Simulation summary

## reaction Al(Me-amd)(CH3)2* → Al(Me-amd)(CH3)* + CH3* on Al/Cu-terminated θ-CuAl2(101), Me-amd: N,N'-dimethylacetamidinate
RPBE//rev-vdW-DF2 results
remark: the reactant is unbound in this method, so this means little
E_TS − E_IS, with the adsorbed reactant as initial state: 0.26 eV

## tetragonal SrTiO3, Pt_Ti defect, charge +1, spin 1/2, about C1 symmetry, nucleus: O with 1 Pt at 1.95 Å, 1 Ti at 2.01 Å and 2 Sr at 2.65 to 2.69 Å, 1.95 Å from the atom with the most spin
PBEsol on HSE06 geometries results
remark: some of the distortion may be the host's own
¹⁷O Fermi contact term: -2.19 MHz
axial component of the ¹⁷O hyperfine tensor, (A∥ − A_iso)/2: -13.4 MHz
electric quadrupole interaction constant eQV_zz/h of O-17: -6.31 MHz
net spin within the atom's Voronoi cell: 0.090 electrons

## single Co adatom on the Cu(111) surface whose outermost layer is one-quarter Zr
transition-state theory on PBEsol with r2SCAN+rVV10's prefactor results
remark: not checked against measurements; the adatom is metastable, as it's lower once it enters or rearranges the surface; functionals disagree on its spin; the added element's arrangement is assumed; the prefactor is assumed, and may be tenfold off
adatom-surface atom exchange rate per path at 25 °C: 8.7 s⁻¹
adatom-surface atom exchange rate per path at 100 °C: 2000 s⁻¹
adatom-surface atom exchange rate per path at 250 °C: 940000 s⁻¹
adatom-surface atom exchange rate per path at 400 °C: 2.9e+07 s⁻¹

## wurtzite AlN with P on 2.08% of the anion sites, stress-free, Al48PN47 cell, uniform polarization reversal through the layered hexagonal structure
GGA-PBEsol results
remark: the same calculation in r2SCAN+rVV10 missed its lab check; real films switch at far lower fields
intrinsic E_c from the steepest slope of the path (forward): 28.1 MV/cm
intrinsic E_c from the steepest slope of the path (backward): 28.1 MV/cm

## ferroelectric orthorhombic HfO2, H_i-Sr_Hf pair, charge -3, C1 symmetry, local vibrational mode: the highest of 3
r²SCAN results
deuterium isotopic shift Δν in the harmonic approximation (D substituted for the defect H): -423.1 cm⁻¹
harmonic H/D frequency ratio with the defect's H replaced by D: 1.398

## reaction Ni(cyclo[C(CHCH3)CHCHCHCH])(EtCp)* → Ni(EtCp)* + cyclo[C(CHCH3)CHCHCHCH]* on Ni-terminated δ-Ni2Si(100) (axes b < a < c)
harmonic transition-state theory on RPBE//rev-vdW-DF2 results
remark: an adsorbate's ring lies on the surface, and has nearly left its metal; the saddle has no imaginary mode on a rigid slab; the barrier may be too low, as DFT didn't follow the whole path
decadic logarithm of the forward rate coefficient in s⁻¹ at 200 °C: 5.6
decadic logarithm of the forward rate coefficient in s⁻¹ at 300 °C: 6.8
decadic logarithm of the forward rate coefficient in s⁻¹ at 400 °C: 7.7

## cluster of 6 tin atoms on a silanized, (101)-oriented α-cristobalite SiO2 substrate with 2.4 trimethylsilyloxy and 2.4 OH groups per square nanometre, minimum-energy configuration found, non-reacted with the surface
r2SCAN+rVV10 results
remark: this method missed its lab check; an atom lies within the surface; may include a change of the surface itself; includes the cost of raising sunken adatoms to the surface
average adatom–adatom binding energy per atom of the cluster, isolated-adatom reference (positive = attractive): 2.07 eV
energy required to detach a single atom from the cluster onto the bare surface as an isolated adatom: 2.91 eV

## the aqueous cleavage of the Si-O bond of SiF3-OH by H3PO4 with H3O⁺, 3 further explicit waters, etchant at 1 mol/L, its parts already together, associative path
LC-ωPBE-D3(BJ)/SMD//B3LYP-D4 results
remark: this method missed its lab check
Gibbs free energy barrier at 25 °C (largest rise from the reactants or any preceding minimum): 59.4 kJ/mol
common logarithm of the transition-state theory (TST) rate per bond per second with 1 molar pre-associated etchant at 25 °C: 2.4

## extra Rh atom in ordinary-density amorphous SiO2 built by bond switching, ensemble mean over amorphous models, lowest-energy site in each
r2SCAN+rVV10 on r2SCAN geometries results
remark: not checked against measurements; the glass is a bond-switching model
transition level ε(2+/+) measured from the VBM: 0.80 eV
transition level ε(+/0) measured from the VBM: 3.37 eV
transition level ε(0/−) measured from the VBM: 4.66 eV

## bare anatase TiO2(101), recoil ejection of O from the surface, outward normal impulse on an outermost oxygen atom bound to the surface via 2 titanium neighbors, recoil energy 9.947 eV, one trajectory in a 1.16 nm² simulation cell at 0 K
r2SCAN molecular dynamics results
outward normal displacement of O at t = 5.09 fs: 0.54 Å
outward normal displacement of O at t = 11.2 fs: 1.06 Å
outward normal displacement of O at t = 18.98 fs: 1.59 Å
outward normal displacement of O at t = 26.69 fs: 2.01 Å
outward normal displacement of O at t = 37.64 fs: 2.51 Å
outward normal displacement of O at t = 52.86 fs: 3.05 Å

## gaseous MoCl(NCMe)2, name: bis(acetonitrile)chloromolybdenum
binary-encounter-Bethe (BEB) theory on Hartree-Fock orbitals with an ωB97M-V threshold results
remark: not checked against measurements
Maxwellian-averaged ionization rate coefficient at an electron temperature of 2 eV: 5.2e-16 m³/s
Maxwellian-averaged ionization rate coefficient at an electron temperature of 3 eV: 3.8e-15 m³/s
Maxwellian-averaged ionization rate coefficient at an electron temperature of 5 eV: 2.4e-14 m³/s
Maxwellian-averaged ionization rate coefficient at an electron temperature of 10 eV: 1.3e-13 m³/s

## the reaction Al(C2H5)2* + ZrCl4* → Al(C2H5)2Cl* + ZrCl3* on Al-terminated D023-ZrAl3(110)
harmonic transition-state theory on rev-vdW-DF2 results
remark: this method missed its lab check on barriers; a reactant or product has no intact minimum
base-10 logarithm of the per-site reverse rate constant in s⁻¹ at 300 °C and unit coverages: 11.0

## SiC [P63mc], interstitial C at the C core of the Frank partial of vacancy type, 4H polytype, Burgers vector 1/4[0001], line along ⟨11-20⟩, fault plane (0001), lowest core structure found, one defect per 12.3 Å of line
r²SCAN results
remark: not checked against measurements
Fermi level above the bulk VBM at which the defect at the core changes between charge states +1 and 0: 0.91 eV
(+2/+1) transition level above the bulk valence band maximum for the defect in bulk material: 0.63 eV
(+1/0) transition level above the bulk valence band maximum for the defect in bulk material: 1.13 eV
(0/-1) transition level above the bulk valence band maximum for the defect in bulk material: 2.22 eV
(-1/-2) transition level above the bulk valence band maximum for the defect in bulk material: 2.32 eV

## elementary step (CH3)3CNH2* → (CH3)3CNH* + H* over Mo(110) in the presence of 1.7 adsorbed PhEt molecules per nm², 1.75 nm² cell, PhEt: ethylbenzene
harmonic transition-state theory on r2SCAN+rVV10//rev-vdW-DF2 results
remark: the same calculation in rev-vdW-DF2 missed its lab check on clean surfaces' barriers; the barrier may be too high, as the path starts above the reactants' lowest state; the layer rearranges into a higher form than its reference, and a lower one may exist; the search may have missed a lower arrangement of the layer; may be too fast, as any rise to the separated fragments isn't counted
decadic logarithm of the forward rate coefficient in s⁻¹ at 200 °C: 5.0
decadic logarithm of the forward rate coefficient in s⁻¹ at 300 °C: 6.4
decadic logarithm of the forward rate coefficient in s⁻¹ at 400 °C: 7.4

## a-GaZnO (Ga:Zn = 1:1), O atom (bonded to 2 Ga and 1 Zn; 3.47 Å from the defect) at interstitial H (charge -1; as H on metal; nearest metals Ga at 1.5 Å, Zn at 2.1 Å, Ga at 2.7 Å, Zn at 2.9 Å and Ga at 3.1 Å)
HSE06 on r2SCAN geometries results
remark: such values missed their lab check; a learned potential made the glass; usually not the lowest form at this charge
¹⁷O NMR quadrupolar coupling parameter C_Q: 6.16 MHz

## α-Al2O3 [R-3c], Ga on Al's site next to interstitial Cu, charge 0, spin 1/2, about C3 symmetry, nucleus: Ga with 3 O at 1.91 to 1.92 Å and 1 Cu at 2.10 Å, part of the defect and with the most spin
HSE results
remark: this charge is never the stable one; the isotropic part lacks core polarization
⁶⁹Ga isotropic hyperfine coupling: 5852 MHz
b(⁶⁹Ga) (axial hf term, A∥ = a + 2b): 51.8 MHz

## amorphous InGaZnO_x (In/Ga/Zn molar ratio 3/2/1), Zn atom (bonded to 5 O; 3.85 Å from the defect) at interstitial H (charge -1; as H on metal; nearest metals Zn at 1.6 Å, In at 1.9 Å, In at 2.8 Å, Ga at 3.1 Å and In at 3.4 Å)
r²SCAN results
remark: not checked against measurements; a learned potential made the glass; usually not the lowest form at this charge; includes a lasting rearrangement of the glass; without the cell's charged background, about 0.2 eV higher per unit of positive charge; with the core hole its sign may differ
initial-state Zn 1s core-level binding energy shift relative to the Zn average in the defect-free film: -0.61 eV
Zn 1s binding energy shift without final-state effects, relative to the same atom in the absence of the defect: -0.12 eV

## Ge, Co_Ge defect, q = -2, S = 3/2, near-Td symmetry, experimental lattice parameters
r2SCAN on HSE06 geometries results
net spin magnetization summed over all Co sites: 2.13 electrons
net spin magnetization summed over all Ge sites: 0.87 electrons

## SnO(001) with an amorphous Al2O3 overlayer, O atom (bonded to 1 H at 0.98 Å and 2 Al at 1.78 to 1.94 Å; bonded to the added H; 1.1 Å into the amorphous Al2O3 from the interface) at a regular Sn-Al bond with added H (charge +1; 0.3 Å into the SnO from the interface) in a stack
HSE06 on HSE06+D3(BJ) geometries results
remark: one small model of the interface; the passivant doesn't stay bonded at the defect; the named bond stays whole, and another breaks
IAO partial charge on O in the ground state: -0.78 e

## HfO2/SiO2 on Si0.75Ge0.25(001) strained to Si, Si atom (bonded to 1 H at 1.48 Å, 2 Si at 2.32 to 2.33 Å and 1 Ge at 2.38 Å; bonded to the added H; 1.6 Å into the Si0.75Ge0.25 from the Si0.75Ge0.25/SiO2 interface at the channel's upper face) at a Si vacancy with added 2 H (charge -1; spin moment 1 μB; 2.5 Å into the Si0.75Ge0.25 from the Si0.75Ge0.25/SiO2 interface at the channel's upper face) in a stack
PBEsol ΔSCF on HSE06 geometries results
remark: atoms' shifts narrowly missed their lab check; one small model of the interface; the alloy is an ordered stand-in; the frozen core made Si's shifts 12% too large in test molecules
initial-state component of the Si 2p CLS vs. the same atom in the defect-free cell: -0.47 eV
screening part of the defect-induced Si 2p core-level shift (same atom, with vs. without the defect): 0.17 eV

## HCHO* → HCO* + H* on Cp-precovered Ir(111) (1.9 Cp/nm²), slab cell with a surface area of 1.61 nm²
harmonic transition-state theory on r2SCAN+rVV10//rev-vdW-DF2 results
remark: the same calculation in rev-vdW-DF2 missed its lab check on clean surfaces' barriers; the layer has a lower arrangement that the search missed; any barrier to entering the layer is left out; the saddle is mainly another motion than the bond's breaking
log10 γ (reaction probability per gas-phase collision with the surface, no blocking by the layer, 300 °C): 0.0

## a-InGaO (In:Ga = 1:2), Ga atom (bonded to 4 O; 3.03 Å from the defect) at an O vacancy (charge 0; the missing O was bonded to 2 In and 1 Ga; nearest metals In at 1.6 Å, Ga at 1.8 Å, In at 2.7 Å, Ga at 3.0 Å and Ga at 3.3 Å)
LAK on r2SCAN geometries results
remark: such values missed their lab check; a learned potential made the glass
⁷¹Ga NMR quadrupolar coupling parameter C_Q: 24.2 MHz

## trigonal HfS2 [P-3m1, No. 164], 1T, shear along [1-100] on (0001), with the other stress components fully relaxed
r2SCAN+rVV10 results
remark: the indices depend on the axes' setting, which may be turned 180° about c from the usual one
ΔV/V_0 at shear strain γ = 1.4%: 0.0 %
ΔV/V_0 at shear strain γ = 3.5%: 0.2 %
ΔV/V_0 at shear strain γ = 5.2%: 0.5 %
ΔV/V_0 at shear strain γ = 6.1%: 0.6 %
ΔV/V_0 at shear strain γ = 7%: 0.8 %
ΔV/V_0 at shear strain γ = 8.7%: 1.1 %

## the aqueous half-reaction [Ce(C6H5O7)(H2O)5]⁺ + H2O + e⁻ ⇌ [Ce(C6H5O7)(H2O)6], ligand, in any protonation state: citrate
PBE0-D3(BJ)/SMD//B3LYP-D4 with 12 explicit outer waters results
remark: the method's mean absolute error on like measurements is 0.19 V
E⁰ vs. standard hydrogen electrode: 1.39 V

## aqueous cleavage of the Si-O bond of Si-OH at a bridgehead of the cage Si(OSiH2O)3SiH (a cluster model of SiO2) by water (helped by H3PO4), associative attack at 1 molar etchant, with 3 more water molecules included explicitly
ωB97M-V/C-PCM//B3LYP-D4 results
remark: this method missed its lab check
Gibbs free energy barrier at 25 °C (largest rise from the reactants or any preceding minimum): 81.2 kJ/mol
log10 of the reaction rate per bond in 1/s from the Eyring equation at 25 °C with 1 M etchant: -1.4

## HfO2 (polar orthorhombic Pca2₁) doped with Gd on 6.25% of the cation sublattice and charge-balanced by vacancies on 1.56% of O sites, +2% biaxially strained (111) film, disorder represented by a single Hf30Gd2O63 SQS, concerted polarization flip via Pbcm as the oxygens pass between cations from one side of their plane to the other
r²SCAN results
remark: not checked against measurements
switching barrier E_b: 182.0 meV per formula unit
energy difference between the reversed and initial states at fixed dopant positions: -1.4 meV per formula unit
spontaneous polarisation along c, taken as half the switched charge: 72.1 μC/cm2

## a 5-atom W cluster on Si(111), with one CH3 on each top Si atom, lowest form found, unreacted with the surface
GGA-PBEsol results
remark: the same calculation in r2SCAN+rVV10 missed its lab check; the intact adatom is only metastable; rests on an intact structure that is metastable against reacting with the surface
average adatom–adatom binding energy per atom of the cluster, isolated-adatom reference (positive = attractive): 4.86 eV
energy required to detach a single atom from the cluster onto the bare surface as an isolated adatom: 7.18 eV

## Hf on Si's site near the interface of monoclinic HfO2(001) on amorphous SiO2, 2.6 Å into the amorphous SiO2 from interface 2, at a site bonded to 4 O, Fermi level at the VBM of monoclinic HfO2, against hcp Hf and Si
HISS results
remark: one site in one model; includes a wider rearrangement of the stack; its depth differs with its charge; a hybrid's energy for a metal is a doubtful reference; not checked against measurements
formation energy of the +2 charge state: -4.63 eV

## amorphous In-Zn oxide (In:Zn = 1:5), In atom (bonded to 5 O and 1 H; to 6 O without the defect; 2.38 Å from the defect) at an O vacancy holding two H (charge +2; as one H on metal and a hydroxyl; the missing O was bonded to 2 In and 2 Zn; nearest metals Zn at 1.8 Å, In at 2.4 Å, In at 2.4 Å, Zn at 2.8 Å and Zn at 3.6 Å)
HSE06 on r2SCAN geometries results
remark: such values missed their lab check, which had only other elements; a learned potential made the glass
C_Q(¹¹⁵In): 244 MHz

## uncovered MgO(100), band of the C-H stretch of CH3 bonded to N (the 3rd highest in wavenumber of 3 such; 2 modes per cell) at the reacting site after the step SiMe3(NMe2) → SiMe3* + NMe2*, 1.4 nm² per periodic cell
r2SCAN+rVV10 results
remark: such values missed their lab check in r2SCAN+rVV10; the product may have lower forms
harmonic frequency ω of the band's lowest-frequency mode: 2678 cm⁻¹
harmonic wavenumber of the highest mode in the band: 2692 cm⁻¹

## elementary step SiH3Cl* → SiH2Cl* + H* on TaSi2(10-12) (Si termination) with N(CH3)2 pre-adsorbed at 3.9 per nm², slab cell with a surface area of 1.53 nm²
optB88-vdW//rev-vdW-DF2 results
remark: the same calculation in rev-vdW-DF2 missed its lab check on clean surfaces' barriers; a pose with a barely broken bond is lower; an adsorbed state may be short-lived; the saddle has no imaginary mode on a rigid slab; the layer rearranges into a higher form than its reference, and a lower one may exist
E_TS − E_IS, with the adsorbed reactant as initial state: 0.32 eV

## pyridine adsorbed on fluorinated bixbyite In2O3(111), with 10.1 F per nm², coverage 0.56 per nm², intact
ωB97M-V//r2SCAN+rVV10 results
remark: not checked against measurements; one of several forms of this termination
adsorption energy, defined as E(adsorbate/surface) − E(surface) − E(free adsorbate): -1.75 eV